DFT results

Within hybrid DFT (HSE06), cubic CaLu2O4 in Fd-3m, #227 is found to have a ρ of 7.146 g/cm^3, an average distance from each atom to its closest neighbor of 2.245 Å, an a of 9.450 Å and a mean bond length between the Lu site and its 6 nearest neighbours of 2.240 Å. In the lab, CaLu2O4 (CaFe2O4 type, Pnma) shows a density of 8.09 g/cm³ (single crystal, X-ray diffraction).
C4H6O2Se2 in P-1 was studied in HSE06+D3, where its ρ equals 2.448 g/cm^3, its average distance from each atom to its closest neighbor equals 1.224 Å, its a equals 5.624 Å, its cell length b equals 5.903 Å, its cell parameter along the c axis equals 10.64 Å and its mean first-shell distance at the Se site equals 1.962 Å.
Within DFT (r2SCAN), Sr2In6Si in P-3m1 is found to have a ρ of 6.063 g/cm^3, an average distance from each atom to its closest neighbor of 3.004 Å, an a of 6.676 Å, a cell parameter along the c axis of 6.332 Å and a mean bond length between the Si site and its 6 nearest neighbours of 2.865 Å.
Within DFT (r2SCAN), tetragonal BaV5O8 in P4/m, #83 is found to have a ρ of 5.776 g/cm^3, an average distance from each atom to its closest neighbor of 1.964 Å, an a of 6.243 Å, a cell parameter along the c axis of 3.836 Å and a mean first-shell distance at the V site of 1.952 Å.
tetragonal NpSe2 in P4/nmm, #129 was studied in DFT-PBEsol, where its ρ equals 10.12 g/cm^3, its average distance from each atom to its closest neighbor equals 2.905 Å, its a equals 4.038 Å, its cell parameter along the c axis equals 7.949 Å and its mean first-shell distance at the Se site equals 2.918 Å.
cubic K2TaAlO6 in Fm-3m, #225 (-1.5% uniaxial strain along [001]) was studied in DFT (r2SCAN), where its ρ equals 5.371 g/cm^3, its average distance from each atom to its closest neighbor equals 2.080 Å, its shortest bond length from K to its first coordination sphere equals 2.746 Å, its first-shell K bond distance (max.) equals 2.772 Å and its average strain perpendicular to the loading direction equals 0.360 %.
PuSi in Pm-3m was studied in DFT-PBEsol, where its ρ equals 11.51 g/cm^3, its average distance from each atom to its closest neighbor equals 2.944 Å, its a equals 3.399 Å and its minimum Pu–neighbor distance d_min equals 2.944 Å. When PuSi (FeB type, Pnma) is measured, the density is 10.15 g/cm³ (X-ray density).
Within DFT-PBEsol, cubic LiLuPdGe in F-43m, #216 is found to have a ρ of 9.297 g/cm^3, an average distance from each atom to its closest neighbor of 2.756 Å, an a of 6.365 Å and a mean bond length between the Pd site and its 8 nearest neighbours of 2.756 Å.
Mg4Pd3Cu in Pmmm was studied in DFT (r2SCAN), where its ρ equals 6.380 g/cm^3 and its average distance from each atom to its closest neighbor equals 2.727 Å.
Within DFT-PBEsol, tetragonal MgPb2ZnS4 in I-4, #82 (at 4 GPa) is found to have a ρ of 6.189 g/cm^3, an average distance from each atom to its closest neighbor of 2.446 Å, a shortest bond length from Pb to its first coordination sphere of 2.812 Å and a first-shell Pb bond distance (max.) of 2.871 Å.
Cd5SnSe4Te2 in Pmm2 was studied in DFT-PBEsol, where its ρ equals 7.013 g/cm^3, its average distance from each atom to its closest neighbor equals 2.876 Å, its a equals 3.650 Å, its cell length b equals 11.87 Å, its cell parameter along the c axis equals 6.841 Å and its mean bond length between the Cd site and its 6 nearest neighbours equals 2.915 Å.
trigonal VSn2Pt2S10 in P-3m1, #164 was studied in rev-vdW-DF2, where its ρ equals 5.517 g/cm^3, its average distance from each atom to its closest neighbor equals 2.472 Å, its a equals 3.574 Å, its cell parameter along the c axis equals 27.18 Å and its mean bond length between the S site and its 3 nearest neighbours equals 2.473 Å.
Within DFT-PBEsol, tetragonal Ti10Mn8FeMo in I4/mmm, #139 is found to have a ρ of 6.871 g/cm^3, an average distance from each atom to its closest neighbor of 2.550 Å, an a of 4.177 Å, a cell parameter along the c axis of 29.64 Å and a mean bond length between the Mo site and its 8 nearest neighbours of 2.607 Å.
Within DFT-PBEsol, orthorhombic InAl3NSb3 in Pmm2, #25 is found to have a ρ of 5.029 g/cm^3, an average distance from each atom to its closest neighbor of 2.443 Å, an a of 4.054 Å, a cell length b of 4.138 Å, a cell parameter along the c axis of 11.32 Å and a mean bond length between the N site and its 4 nearest neighbours of 2.112 Å.
cubic KB6 in Pm-3m, #221 was studied in DFT (r2SCAN), where its ρ equals 2.309 g/cm^3, its average distance from each atom to its closest neighbor equals 1.879 Å, its a equals 4.213 Å and its mean bond length between the K site and its 24 nearest neighbours equals 3.094 Å. In experiments on KB6 (Pm-3m), the density is 2.28 g/cm³ (cubic, theoretical density) and a = 4.233 Å (cubic).
KBa2O6Br in Fm-3m was studied in DFT-PBEsol, where its ρ equals 5.493 g/cm^3, its average distance from each atom to its closest neighbor equals 2.095 Å, its a equals 8.397 Å and its mean bond length between the K site and its 6 nearest neighbours equals 2.402 Å.